| Crystal | Symmetry | Functional | Result |
|---|---|---|---|
| tetragonal La2RhCuAs2O2 | P-4m2 | r²SCAN | lightness in the CIE L*a*b* color space 61; CIE a* -4; CIELAB yellow-blue coordinate b* -1; C* (CIELAB color) 4 |
| monoclinic BiBSe3O9 | P21/c | r²SCAN | electric field gradient (EFG) Vzz at bismuth nuclei 12.8 ×10²¹ V/m²; Bi quadrupolar asymmetry parameter ηQ 0.58; magnitude of CQ(Bi) 131 MHz; highest nuclear quadrupole resonance frequency of bismuth 21.2 MHz; electric field gradient (EFG) Vzz at boron nuclei -0.43 ×10²¹ V/m²; B quadrupolar asymmetry parameter ηQ 0.74 |